Calculated properties

We ran r2SCAN + a Boltzmann size-effect model on Nb₂B₃ (space group #63) ((001) single crystal, transport along [100], fully diffuse surface scattering (p = 0)) (remark: not checked against measurements; its bulk resistivity comes from a calculation that missed its lab check) and found that its electrical resistivity as a 5 nm thin film at 295 K is 27.2 micro-ohm cm, its electrical resistivity as a 10 nm thin film at 295 K is 19.5 micro-ohm cm and its electrical resistivity as a 20 nm thin film at 295 K is 15.4 micro-ohm cm.

When rock salt zirconium nitride (single-crystalline, specularity parameter p = 0, average over crystal orientations) is calculated with r2SCAN + a Boltzmann size-effect model (remark: not checked against measurements; its bulk resistivity comes from a calculation that missed its lab check; the phonons aren't converged), the electrical resistivity as a 5 nm thin film at 295 K is 20.6 micro-ohm cm, the electrical resistivity as a 10 nm thin film at 295 K is 17.3 micro-ohm cm, the electrical resistivity as a 20 nm thin film at 295 K is 15.6 micro-ohm cm and the electrical resistivity as a 50 nm thin film at 295 K is 14.7 micro-ohm cm.

When LiIrGa2 (space group Fm-3m) (averaged over orientations, single crystal with fully diffuse surfaces) is calculated with r2SCAN + SOC + a Boltzmann size-effect model (remark: not checked against measurements; its bulk resistivity comes from a calculation that missed its lab check), the electrical resistivity as a 5 nm thin film at 295 K is 28.1 micro-ohm cm, the electrical resistivity as a 10 nm thin film at 295 K is 23.7 micro-ohm cm, the electrical resistivity as a 20 nm thin film at 295 K is 21.5 micro-ohm cm and the electrical resistivity as a 50 nm thin film at 295 K is 20.2 micro-ohm cm.

When MgIn₃ (space group #221) ((110) single crystal, in-plane transport perpendicular to [001], fully diffuse surface scattering (p = 0)) is calculated with r2SCAN + a Boltzmann size-effect model (remark: not checked against measurements; its bulk resistivity comes from a calculation that missed its lab check), the electrical resistivity as a 5 nm thin film at 295 K is 17.7 micro-ohm cm, the electrical resistivity as a 10 nm thin film at 295 K is 13.0 micro-ohm cm and the electrical resistivity as a 20 nm thin film at 295 K is 10.4 micro-ohm cm.

We ran r2SCAN + a Boltzmann size-effect model on Li₂AuGa (space group #216) ((111) single crystal, in-plane transport perpendicular to [101̄], fully diffuse surface scattering (p = 0)) (remark: not checked against measurements; its bulk resistivity comes from a calculation that missed its lab check) and found that its electrical resistivity as a 5 nm thin film at 295 K is 17.1 micro-ohm cm, its electrical resistivity as a 10 nm thin film at 295 K is 12.8 micro-ohm cm and its electrical resistivity as a 20 nm thin film at 295 K is 10.5 micro-ohm cm.

When Li₅Ni₃N₃ (space group #189) ((101̄0) single crystal, in-plane transport perpendicular to [0001], fully diffuse surface scattering (p = 0)) is calculated with r2SCAN + a Boltzmann size-effect model (remark: not checked against measurements; its bulk resistivity comes from a calculation that missed its lab check), the electrical resistivity as a 5 nm thin film at 295 K is 92.4 micro-ohm cm, the electrical resistivity as a 10 nm thin film at 295 K is 73.9 micro-ohm cm and the electrical resistivity as a 20 nm thin film at 295 K is 62.6 micro-ohm cm.

We ran r2SCAN + a Boltzmann size-effect model on Nb₃Be₂ (space group #127) ((110) single crystal, in-plane transport perpendicular to [001], fully diffuse surface scattering (p = 0)) (remark: not checked against measurements; its bulk resistivity comes from a calculation that missed its lab check) and found that its electrical resistivity as a 5 nm thin film at 295 K is 54.8 micro-ohm cm, its electrical resistivity as a 10 nm thin film at 295 K is 51.3 micro-ohm cm and its electrical resistivity as a 20 nm thin film at 295 K is 49.6 micro-ohm cm.

We ran r2SCAN + a Boltzmann size-effect model on B2 PdCu ((110) single crystal, transport along [001], fully diffuse surface scattering (p = 0)) (remark: not checked against measurements; its bulk resistivity comes from a calculation that missed its lab check) and found that its electrical resistivity as a 5 nm thin film at 295 K is 10.7 micro-ohm cm, its electrical resistivity as a 10 nm thin film at 295 K is 7.98 micro-ohm cm and its electrical resistivity as a 20 nm thin film at 295 K is 6.24 micro-ohm cm.

We ran r2SCAN + a Boltzmann size-effect model on δ′-Al₃Li (space group #221) ((111) single crystal, in-plane transport perpendicular to [101̄], fully diffuse surface scattering (p = 0)) (remark: not checked against measurements; its bulk resistivity comes from a calculation that missed its lab check) and found that its electrical resistivity as a 5 nm thin film at 295 K is 10.7 micro-ohm cm, its electrical resistivity as a 10 nm thin film at 295 K is 7.91 micro-ohm cm and its electrical resistivity as a 20 nm thin film at 295 K is 6.33 micro-ohm cm.

When YCu₂Si₂ (space group #139) ((111) single crystal, in-plane transport perpendicular to [11̄0], fully diffuse surface scattering (p = 0)) is calculated with r2SCAN + a Boltzmann size-effect model (remark: not checked against measurements; its bulk resistivity comes from a calculation that missed its lab check), the electrical resistivity as a 5 nm thin film at 295 K is 22.0 micro-ohm cm, the electrical resistivity as a 10 nm thin film at 295 K is 16.2 micro-ohm cm and the electrical resistivity as a 20 nm thin film at 295 K is 13.0 micro-ohm cm.

We ran PBEsol + a Boltzmann size-effect model on A15 Mo3Si (space group Pm-3n) (averaged over orientations, single crystal with fully diffuse surfaces) (remark: not checked against measurements; its bulk resistivity comes from a calculation that missed its lab check) and found that its electrical resistivity as a 5 nm thin film at 295 K is 21.5 micro-ohm cm, its electrical resistivity as a 10 nm thin film at 295 K is 17.0 micro-ohm cm, its electrical resistivity as a 20 nm thin film at 295 K is 14.6 micro-ohm cm and its electrical resistivity as a 50 nm thin film at 295 K is 13.3 micro-ohm cm.

When ScNi2In (space group Fm-3m) (averaged over orientations, single crystal with fully diffuse surfaces) is calculated with r2SCAN + SOC + a Boltzmann size-effect model (remark: not checked against measurements; its bulk resistivity comes from a calculation that missed its lab check), the electrical resistivity as a 5 nm thin film at 295 K is 24.6 micro-ohm cm, the electrical resistivity as a 10 nm thin film at 295 K is 19.6 micro-ohm cm, the electrical resistivity as a 20 nm thin film at 295 K is 17.1 micro-ohm cm and the electrical resistivity as a 50 nm thin film at 295 K is 15.7 micro-ohm cm.

We ran r2SCAN + a Boltzmann size-effect model on B2 ScAg ((001) single crystal, transport along [100], fully diffuse surface scattering (p = 0)) (remark: not checked against measurements; its bulk resistivity comes from a calculation that missed its lab check) and found that its electrical resistivity as a 5 nm thin film at 295 K is 24.4 micro-ohm cm, its electrical resistivity as a 10 nm thin film at 295 K is 21.8 micro-ohm cm and its electrical resistivity as a 20 nm thin film at 295 K is 20.4 micro-ohm cm.

When LiIrIn₂ (space group #225) ((110) single crystal, in-plane transport perpendicular to [11̄0], fully diffuse surface scattering (p = 0)) is calculated with r2SCAN + a Boltzmann size-effect model (remark: not checked against measurements; its bulk resistivity comes from a calculation that missed its lab check), the electrical resistivity as a 5 nm thin film at 295 K is 18.2 micro-ohm cm, the electrical resistivity as a 10 nm thin film at 295 K is 13.9 micro-ohm cm and the electrical resistivity as a 20 nm thin film at 295 K is 11.5 micro-ohm cm.

We ran r2SCAN + a Boltzmann size-effect model on Zr2Si (space group I4/mcm) ((100) top surface, current along [001], single crystal with fully diffuse surfaces) (remark: not checked against measurements; its bulk resistivity comes from a calculation that missed its lab check) and found that its electrical resistivity as a 5 nm thin film at 295 K is 18.2 micro-ohm cm, its electrical resistivity as a 10 nm thin film at 295 K is 14.9 micro-ohm cm and its electrical resistivity as a 20 nm thin film at 295 K is 13.3 micro-ohm cm.

When L10 PtCd (single-crystalline, specularity parameter p = 0, average over crystal orientations) is calculated with r2SCAN + a Boltzmann size-effect model (remark: not checked against measurements; its bulk resistivity comes from a calculation that missed its lab check), the electrical resistivity as a 5 nm thin film at 295 K is 13.6 micro-ohm cm, the electrical resistivity as a 10 nm thin film at 295 K is 9.17 micro-ohm cm, the electrical resistivity as a 20 nm thin film at 295 K is 6.65 micro-ohm cm and the electrical resistivity as a 50 nm thin film at 295 K is 4.96 micro-ohm cm.

We ran r2SCAN + a Boltzmann size-effect model on δ-AuSn (space group P63/mmc) ((10-10) top surface, current in that plane and perpendicular to [-12-10], single crystal with fully diffuse surfaces) (remark: not checked against measurements; its bulk resistivity comes from a calculation that missed its lab check) and found that its electrical resistivity as a 5 nm thin film at 295 K is 27.8 micro-ohm cm, its electrical resistivity as a 10 nm thin film at 295 K is 21.0 micro-ohm cm and its electrical resistivity as a 20 nm thin film at 295 K is 17.2 micro-ohm cm.

We ran r2SCAN + a Boltzmann size-effect model on Ti₂AlN (space group #194) ((0001) single crystal, transport along [112̄0], fully diffuse surface scattering (p = 0)) (remark: not checked against measurements; its bulk resistivity comes from a calculation that missed its lab check) and found that its electrical resistivity as a 5 nm thin film at 295 K is 22.2 micro-ohm cm, its electrical resistivity as a 10 nm thin film at 295 K is 18.9 micro-ohm cm and its electrical resistivity as a 20 nm thin film at 295 K is 17.3 micro-ohm cm.

When CaCu2Ge2 (space group I4/mmm) ((100) top surface, current in that plane and perpendicular to [010], single crystal with fully diffuse surfaces) is calculated with r2SCAN + a Boltzmann size-effect model (remark: not checked against measurements; its bulk resistivity comes from a calculation that missed its lab check), the electrical resistivity as a 5 nm thin film at 295 K is 14.0 micro-ohm cm, the electrical resistivity as a 10 nm thin film at 295 K is 10.8 micro-ohm cm and the electrical resistivity as a 20 nm thin film at 295 K is 9.06 micro-ohm cm.

When Ti₂Rh (space group #139) ((100) single crystal, in-plane transport perpendicular to [010], fully diffuse surface scattering (p = 0)) is calculated with r2SCAN + a Boltzmann size-effect model (remark: not checked against measurements; its bulk resistivity comes from a calculation that missed its lab check), the electrical resistivity as a 5 nm thin film at 295 K is 46.6 micro-ohm cm, the electrical resistivity as a 10 nm thin film at 295 K is 31.1 micro-ohm cm and the electrical resistivity as a 20 nm thin film at 295 K is 22.8 micro-ohm cm.

We ran r2SCAN + a Boltzmann size-effect model on Heusler LiAg₂In ((110) single crystal, in-plane transport perpendicular to [11̄0], fully diffuse surface scattering (p = 0)) (remark: not checked against measurements; its bulk resistivity comes from a calculation that missed its lab check) and found that its electrical resistivity as a 5 nm thin film at 295 K is 14.7 micro-ohm cm, its electrical resistivity as a 10 nm thin film at 295 K is 11.4 micro-ohm cm and its electrical resistivity as a 20 nm thin film at 295 K is 9.49 micro-ohm cm.

We ran r2SCAN + a Boltzmann size-effect model on LaNi₂Si (space group #166) ((112̄0) single crystal, in-plane transport perpendicular to [11̄01̄], fully diffuse surface scattering (p = 0)) (remark: not checked against measurements; its bulk resistivity comes from a calculation that missed its lab check) and found that its electrical resistivity as a 5 nm thin film at 295 K is 26.5 micro-ohm cm, its electrical resistivity as a 10 nm thin film at 295 K is 22.6 micro-ohm cm and its electrical resistivity as a 20 nm thin film at 295 K is 20.3 micro-ohm cm.

We ran r2SCAN + a Boltzmann size-effect model on Ta₂AlC MAX phase (space group #194) ((101̄1) single crystal, in-plane transport perpendicular to [1̄21̄0], fully diffuse surface scattering (p = 0)) (remark: not checked against measurements; its bulk resistivity comes from a calculation that missed its lab check) and found that its electrical resistivity as a 5 nm thin film at 295 K is 98.6 micro-ohm cm, its electrical resistivity as a 10 nm thin film at 295 K is 75.6 micro-ohm cm and its electrical resistivity as a 20 nm thin film at 295 K is 62.8 micro-ohm cm.

When C54 titanium digermanide (space group #70) ((011) top surface, in-plane current perpendicular to [100], single crystal, fully diffuse surfaces, axes chosen so that a < b < c) is calculated with r2SCAN + a Boltzmann size-effect model (remark: not checked against measurements; its bulk resistivity comes from a calculation that missed its lab check), the electrical resistivity as a 5 nm thin film at 295 K is 34.4 micro-ohm cm, the electrical resistivity as a 10 nm thin film at 295 K is 24.6 micro-ohm cm and the electrical resistivity as a 20 nm thin film at 295 K is 19.2 micro-ohm cm.

We ran r2SCAN + a Boltzmann size-effect model on Pt2Mo-type VNi₂ ((010) single crystal, transport along [100], fully diffuse surface scattering (p = 0)) (remark: not checked against measurements; its bulk resistivity comes from a calculation that missed its lab check) and found that its electrical resistivity as a 5 nm thin film at 295 K is 13.6 micro-ohm cm, its electrical resistivity as a 10 nm thin film at 295 K is 11.3 micro-ohm cm and its electrical resistivity as a 20 nm thin film at 295 K is 10.2 micro-ohm cm.

When Heusler LiRhGa₂ (single-crystalline, specularity parameter p = 0, average over crystal orientations) is calculated with r2SCAN + SOC + a Boltzmann size-effect model (remark: not checked against measurements; its bulk resistivity comes from a calculation that missed its lab check), the electrical resistivity as a 5 nm thin film at 295 K is 24.8 micro-ohm cm, the electrical resistivity as a 10 nm thin film at 295 K is 20.8 micro-ohm cm, the electrical resistivity as a 20 nm thin film at 295 K is 18.7 micro-ohm cm and the electrical resistivity as a 50 nm thin film at 295 K is 17.6 micro-ohm cm.

When gold (single-crystalline, specularity parameter p = 0, average over crystal orientations) is calculated with PBEsol + a Boltzmann size-effect model, the electrical resistivity as a 5 nm thin film at 295 K is 9.30 micro-ohm cm, the electrical resistivity as a 10 nm thin film at 295 K is 6.11 micro-ohm cm, the electrical resistivity as a 20 nm thin film at 295 K is 4.32 micro-ohm cm and the electrical resistivity as a 50 nm thin film at 295 K is 3.13 micro-ohm cm.

We ran r2SCAN + a Boltzmann size-effect model on Cu₂HfIn (space group #225) (single-crystalline, specularity parameter p = 0, average over crystal orientations) (remark: not checked against measurements; its bulk resistivity comes from a calculation that missed its lab check) and found that its electrical resistivity as a 5 nm thin film at 295 K is 25.0 micro-ohm cm, its electrical resistivity as a 10 nm thin film at 295 K is 18.9 micro-ohm cm, its electrical resistivity as a 20 nm thin film at 295 K is 15.7 micro-ohm cm and its electrical resistivity as a 50 nm thin film at 295 K is 13.9 micro-ohm cm.

When ZrAu₃ (space group #59) ((111)-oriented top face, current direction [101̄], single-crystalline, specularity p = 0, a axis shorter than b) is calculated with r2SCAN + a Boltzmann size-effect model (remark: not checked against measurements; its bulk resistivity comes from a calculation that missed its lab check), the electrical resistivity as a 5 nm thin film at 295 K is 58.2 micro-ohm cm, the electrical resistivity as a 10 nm thin film at 295 K is 47.6 micro-ohm cm and the electrical resistivity as a 20 nm thin film at 295 K is 42.2 micro-ohm cm.

We ran r2SCAN + a Boltzmann size-effect model on CrB-type niobium monoboride ((111) single crystal, in-plane transport perpendicular to [101̄], fully diffuse surface scattering (p = 0)) (remark: not checked against measurements; its bulk resistivity comes from a calculation that missed its lab check) and found that its electrical resistivity as a 5 nm thin film at 295 K is 20.3 micro-ohm cm, its electrical resistivity as a 10 nm thin film at 295 K is 14.9 micro-ohm cm and its electrical resistivity as a 20 nm thin film at 295 K is 11.8 micro-ohm cm.

When β-MoB (space group Cmcm) (averaged over orientations, single crystal with fully diffuse surfaces) is calculated with r2SCAN + SOC + a Boltzmann size-effect model (remark: not checked against measurements; its bulk resistivity comes from a calculation that missed its lab check), the electrical resistivity as a 5 nm thin film at 295 K is 21.0 micro-ohm cm, the electrical resistivity as a 10 nm thin film at 295 K is 17.0 micro-ohm cm, the electrical resistivity as a 20 nm thin film at 295 K is 15.0 micro-ohm cm and the electrical resistivity as a 50 nm thin film at 295 K is 13.9 micro-ohm cm.

We ran r2SCAN + a Boltzmann size-effect model on lithium-intercalated graphite (LiC₆) ((0001) single crystal, transport along [112̄0], fully diffuse surface scattering (p = 0)) (remark: not checked against measurements; its bulk resistivity comes from a calculation that missed its lab check) and found that its electrical resistivity as a 5 nm thin film at 295 K is 7.15 micro-ohm cm, its electrical resistivity as a 10 nm thin film at 295 K is 4.80 micro-ohm cm and its electrical resistivity as a 20 nm thin film at 295 K is 3.51 micro-ohm cm.